Calculated properties

| crystal | space group | system | theory | remark | result | measured |
|---|---|---|---|---|---|---|
| Eu₂InBi₅ | No. 139 | - | DFT-HSE06 | not the ground state | average volume per atom 30.7 Å^3/atom | - |
| MgLaZn₂In | No. 22 | I-4m2 ordering | DFT-r2SCAN | - | density of states within about 0.4 eV of the Fermi energy 0.514 states/eV per atom | - |
| Hf₃FeIr₂ | No. 123 | +2.4% biaxial strain in (001), no Poisson relaxation | DFT-PBEsol | - | spin polarisation in the vicinity of the Fermi level 28.65 %; maximum atom-resolved spin moment 0.975 μ_B; elastic strain energy 24.60 meV per atom; half-trace of the in-plane stress tensor (compression negative) 9.870 GPa | - |
| wolframite-type NiMoO₄ | - | pressure: 5 GPa | DFT-r2SCAN | - | net spin moment 0.33 μB/atom | - |
| W₂RuNi | No. 123 | - | PET-OMat-S (machine-learned potential) | - | C44 163.4 GPa; Poisson's ratio (Hill) 0.309 | - |
| MgLu2O4 | Cmce | - | AM05 | doubtful | reciprocal of the direction-averaged inverse hole effective mass 2.034 m0 | - |
| 33R-SiC | - | pressure: 12 GPa | GFN1-xTB (tight binding) | - | reciprocal of the direction-averaged inverse hole effective mass 0.946 m0 | SiC (α, P63mc) at ambient pressure: hole mass = 1 m_e (weighted average) |
| GdOH | R-3m | on the lattice of AcOH | RS-DDH | - | net spin moment 2.33 μB/atom | - |
| CrFe2S4 | Cm | - | MACE-MPA-0 (machine-learned potential) | - | lowest ω_opt(Γ) (< 0 if imaginary) 113.3 cm^-1 | - |
| Ag₃P₁₁ | No. 8 | - | DFT-PBEsol | - | electron band mass 0.46 m0 | - |
| LaCoGe₆ | No. 123 | - | BEEF-vdW | - | computed electronic band gap 0.00 eV | - |
| Bi₂Sb₂STe₅ | No. 10 | +1.5% biaxial strain in (001), no Poisson relaxation | B1WC | - | computed electronic band gap 0.63 eV | - |
| Zr₂Si₃C₅ | No. 119 | - | DFT-r2SCAN | - | density of states within about 0.2 eV of the Fermi energy 0.082 states/eV per atom | - |
| SnInO₄ | No. 119 | (110) in-plane biaxial strain of -2.4% | DFT-PBEsol | - | density of states within about 0.2 eV of the Fermi energy 1.139 states/eV per atom; elastic strain energy 4.632 meV per atom; half-trace of the in-plane stress tensor (compression negative) -2.096 GPa | - |
| IrAl₂BiO₈ | No. 65 | in the IrIn₂BiO₈ lattice | DFT-r2SCAN | - | avg. NN distance r_NN 2.043 Å; mean Al-site bond distance (CN = 6) 2.073 Å | - |
| Nb₂GeSTe | No. 156 | - | rev-vdW-DF2 | - | average volume per atom 21.5 Å^3/atom | - |